Compound	Symmetry	System	Method	Remark	Change in the relaxed work of separation per F atom (its segregation energy from the crystal to the new surface, negative if it embrittles) [eV]	Relative change in the relaxed work of separation (from the pure crystal's) [%]	Relaxed work of separation (both faces together) [J/m²]
Al	Fm-3m	cleavage along a (111) plane decorated with F interstitials, 3.63 F atoms/nm² (1 per 4 primitive surface cells), charge-neutral supercell, cleaved between atomic layers 2.30 Å apart	r²SCAN+rVV10 on r²SCAN geometries	not checked against measurements	-2.09	-55.2	0.988
Ru	P6₃/mmc	cleavage along a (0001) plane decorated with F interstitials, 3.95 F atoms/nm² (1 per 4 primitive surface cells), charge-neutral supercell, cleaved between atomic layers 2.13 Å apart	r²SCAN+rVV10 on r²SCAN geometries	not checked against measurements	-5.93	-57.5	2.78